{"compound": "clean Si(001)-2×1 with rebonded SB steps", "system": "reaction SiHCl(g) → SiHCl* (addition to dangling bonds; the Si atom bridges the two sites) at two neighbouring rebonded atoms at a step's foot (bare Si and bare Si), 4.73 nm² cell", "method": "r2SCAN+rVV10", "remark": "a structure isn't fully relaxed; the steps were kept buckled, though a level form with spins is lower in some methods", "zero-point correction to the reaction energy (from the separated reactants to the product) [eV]": 0.12}
{"compound": "otherwise hydrogen-covered silicon (001)-(2×1) surface with a germanium top layer", "system": "reaction AsHC(CH3)3* → AsH2* + CH2C(CH3)2(g) (β-hydride elimination; the group's β H atom goes to the As atom that bore the alkyl) at the two atoms of one dimer (Ge-AsHC(CH3)3 and Ge-H), 2.36 nm² cell", "method": "r2SCAN+rVV10", "zero-point correction to the reaction energy (to the separated products) [eV]": -0.19}